LaCoGa2 (Cmmm) by r²SCAN => mean spins with what they induce (Co) 1.16 μB
monoclinic CoLi<sub>3</sub>MnNiO<sub>6</sub> (C2, #5) by r2SCAN+U => mean spins with what they induce (Ni) 2 μB, mean spins with what they induce (Mn) 3 μB
tetragonal CCoPdSc<sub>2</sub> (P4/mmm, #123) by r²SCAN => mean spins with what they induce (Co) 0.80 μB
monoclinic F<sub>2</sub>FeO<sub>2</sub>Sb (C2/c, #15) by r²SCAN => mean spins with what they induce (Fe) 4.89 μB
orthorhombic Br<sub>8</sub>CrTl<sub>5</sub> (Cmmm, #65) by r2SCAN+U+rVV10 => mean spins with what they induce (Cr) 3 μB
Rb3Bi2ZrTe6 (C2/m) by r2SCAN+rVV10 => mean spins with what they induce (Zr) 1 μB
KReCl6 (F-43m) by r²SCAN => mean spins with what they induce (Re) 1.99 μB
V4S9Br4 (P4/nmm) by r²SCAN (remark: With all its spins parallel, the crystal lies 44 meV per spin above this order in r2SCAN+rVV10, which is far more than in the model. So its spins don't follow the model, and none of these values can be relied on) => mean spins with what they induce (V) 1.29 μB
monoclinic iron(II) iodide (C2/m, #12) by r2SCAN+U+rVV10 => mean spins with what they induce (Fe) 4 μB
orthorhombic GaSe<sub>8</sub>Ta<sub>2</sub>V<sub>2</sub> (Imm2, #44) by r²SCAN => mean spins with what they induce (V) 2.46 μB
BaCrF4 (I4/mcm) by r2SCAN+U => mean spins with what they induce (Cr) 4 μB
orthorhombic cobalt(III) phosphate (Pnma, #62) by r2SCAN+U => mean spins with what they induce (Co) 4 μB